r²SCAN predicts that YRhZnSi (space group P2$_1$2$_1$2$_1$) has a net moment of 0.00 μB/atom.

r2SCAN+rVV10 predicts that AgBi$_2$Te$_4$ (space group R-3m) has a net moment of 0.00 μB/atom.

HSE06+D3 gives BaTe$_2$F$_{10}$ (space group C2/c) a net moment of 0.00 μB/atom.

r2SCAN+U gives FeTi(BO3)2 (space group P2/c) a net moment of 0.00 μB/atom.

r2SCAN+rVV10 gives chalcopyrite CuAlSe$_2$ a net moment of 0.00 μB/atom.

r²SCAN gives Sr$_5$Sn$_2$Ge (space group P4/mbm) a net moment of 0.00 μB/atom.

r²SCAN predicts that SrCa$_2$BiN$_3$ (space group C2/m) has a net moment of 0.00 μB/atom.

r2SCAN+U predicts that CuPO4 (space group Pnma) has a net moment of 0.00 μB/atom.

r2SCAN+rVV10 predicts that Ni$_9$Cu$_3$Ge$_{10}$Si$_2$ (space group Pm) has a net moment of 0.00 μB/atom.

r2SCAN+rVV10 predicts that PtSi$_2$As$_4$ (space group P2$_1$/c) has a net moment of 0.00 μB/atom.

r²SCAN predicts that Cu4TaO4 (space group C2221) has a net moment of 0.00 μB/atom.

r²SCAN gives ThCo$_2$ (space group Cmmm) a net moment of 0.00 μB/atom.

r²SCAN gives K$_4$LiSn$_2$N$_3$ (space group P1) a net moment of 0.00 μB/atom.

r2SCAN+rVV10 gives Mn$_2$HfTe$_4$ (space group P2/m) a net moment of 0.00 μB/atom.

r²SCAN gives SrRu$_2$O$_4$ (space group I4$_1$/amd) a net moment of 0.00 μB/atom.

r2SCAN+rVV10 predicts that ScNbSe4 (space group P4122) has a net moment of 0.00 μB/atom.